Simulation summary

MGGAC predicts that rhombohedral ruthenium gold fluoride (RuAuF6) (No. 166) has a magnetic moment of 0.38 Bohr magnetons per atom.